Simulation summary

When La$_{2}$SnO in P4/nmm, no. 129 is calculated with GGA-PBEsol, the density of states within about 0.2 eV of the Fermi level is 0.271 states/eV per atom.

When V$_{3}$Co in Pm$\bar{3}$n, no. 223 is calculated with HSE03 (remark: doubtful: the average over energy may be far from the value at the Fermi level itself, and can even change the other way), the density of states within about 0.2 eV of the Fermi level is 0.401 states/eV per atom.

When HfNbCSn in P$\bar{3}$m1, no. 164 is calculated with PET-OMAD-S (machine-learned potential), the bulk modulus is 143 GPa.

When CdBi$_{2}$O$_{6}$ in C2/m, no. 12 is calculated with MACE-MPA-0 (machine-learned potential), the shear modulus (Hill average) is 32.35 GPa, the Young's modulus (Hill average) is 86.28 GPa, the Poisson's ratio (Hill average) is 0.334, the longitudinal speed of sound in a polycrystal is 3.903 km/s, the transverse speed of sound in a polycrystal is 1.951 km/s and the elastic Debye temperature is 273.0 K.